DFT results

Q: What does r2SCAN+SOC give for an Y_Sn center in SnCu3 (space group P63/mmc, no. 194) (sublattice concentration 1/6) (remark: doubtful)?
A: The energy of substitution is -0.3 eV.

Q: What does PET-OMat-S (machine-learned potential) give for a Bi_Sb center in V5TiSb2 (space group P-4m2, no. 115) (sublattice concentration 1/8)?
A: The energy of substitution is 1.4 eV.

Task: estimate the DFT-LDA result for Hg substituting for In in phi-AgIn2 (space group I4/mcm) (1 in 16) (remark: doubtful: it includes the strain energy of another functional's geometry).
Answer: energy of substitution 0.0 eV

Q: What does PET-OMat-S (machine-learned potential) give for Mg substituting for Ca in orthorhombic CaTiO3 (space group Pnma) (1 in 8)?
A: The energy of substitution is 1.7 eV.

Task: estimate the GGA-PBEsol result for Sb substituting for In (next to 2 P and 2 Te) in AgIn3P2Te2 (space group P-4m2) (1 in 12).
Answer: energy of substitution 1.7 eV

Q: What does PET-MAD-S 1.6+D3(BJ) (machine-learned potential) give for a Te_As center (next to 3 Al and 1 In) in Al3In4As7 (space group Imm2, no. 44) (sublattice concentration 1/14)?
A: The energy of substitution is 0.1 eV.

Q: What does r2SCAN+rVV10 give for a Sn_Ga center (site 5 of 5) in Al2Ga5ScN8 (space group Cm, no. 8) (sublattice concentration 1/10)?
A: The energy of substitution is 3.3 eV.

Task: estimate the DFT-LDA result for a Bi_Te center in HgCd3Te4 (space group I-42m, no. 121) (sublattice concentration 1/16) (remark: doubtful: it includes the strain energy of another functional's geometry).
Answer: energy of substitution 1.6 eV

Task: estimate the BEEF-vdW result for a K_La center in T′-lanthanum copper oxide (space group I4/mmm, no. 139) (sublattice concentration 1/10) (remark: doubtful: it includes the strain energy of another functional's geometry).
Answer: energy of substitution 8.6 eV

Task: estimate the GGA-PBEsol result for an Al_Ga center in Ga2Sc5Te (space group Fmmm, no. 69) (sublattice concentration 1/8).
Answer: energy of substitution 0.6 eV

Q: What does r²SCAN give for a Re_Mn center in Mn4HfSc (space group F-43m, no. 216) (sublattice concentration 1/16) (remark: doubtful: it includes the strain energy of another functional's geometry)?
A: The energy of substitution is -2.3 eV.

Q: What does MACE-MPA-0 (machine-learned potential) give for a Cu_Ag center in AgAu5 (space group P4/mmm, no. 123) (sublattice concentration 1/4)?
A: The energy of substitution is 0.2 eV.

Q: What does GGA-PBEsol give for a Lu_Mo center in molybdenum diphosphide (MoP2) (space group Cmc21, no. 36) (sublattice concentration 1/12)?
A: The energy of substitution is 0.7 eV.

Task: estimate the r²SCAN result for a Ta_Fe center in iron trigallide (FeGa3) (space group P42/mnm, no. 136) (sublattice concentration 1/8) (remark: doubtful).
Answer: energy of substitution 1.5 eV

Task: estimate the r²SCAN result for a Ge_In center (site 2 of 2) in In3Ca9O2 (space group P-3m1, no. 164) (sublattice concentration 1/6).
Answer: energy of substitution -0.4 eV

Task: estimate the MACE-MPA-0 (machine-learned potential) result for an Ag_Ta center in tantalum disilicide (TaSi2) (space group P3112, no. 151) (sublattice concentration 1/9).
Answer: energy of substitution 3.5 eV

Q: What does r²SCAN give for Zr substituting for Sr in SrCr2P2 (space group I4/mmm) (1 in 5)?
A: The energy of substitution is 2.2 eV.

Task: estimate the r2SCAN+SOC result for As substituting for P in Ba2ScP2 (space group C2/c) (1 in 12) (remark: doubtful: it includes the strain energy of another functional's geometry).
Answer: energy of substitution -0.1 eV

Q: What does MACE-MPA-0 (machine-learned potential) give for a Bi_Pb center (site 3 of 4) in SnPb4Se2Te3 (space group Fmm2, no. 42) (sublattice concentration 1/12) (remark: doubtful)?
A: The energy of substitution is 0.6 eV.

Task: estimate the DFT-LDA result for S substituting for Sb (site 4 of 6) in In5AlSb6 (space group P3m1) (1 in 18) (remark: doubtful: it includes the strain energy of another functional's geometry).
Answer: energy of substitution -0.1 eV

Task: estimate the MACE-MPA-0+D3(BJ) (machine-learned potential) result for a Mn_In center in beta-indium(II) selenide (sublattice concentration 1/16).
Answer: energy of substitution 1.0 eV

Task: estimate the vdW-DF3-opt2 result for Zn substituting for Mg in CaMgP (space group I4/mmm) (1 in 10) (remark: doubtful: it includes the strain energy of another functional's geometry).
Answer: energy of substitution 0.4 eV

Task: estimate the r²SCAN result for a Sb_S center (site 2 of 3) in CuY3SiS7 (space group P63, no. 173) (sublattice concentration 1/14).
Answer: energy of substitution 3.9 eV

Q: What does HSE give for a S_F center (2-fold site) in Zn2SiF8 (space group C2/m, no. 12) (sublattice concentration 1/24) (remark: doubtful: it includes the strain energy of another functional's geometry)?
A: The energy of substitution is 5.4 eV.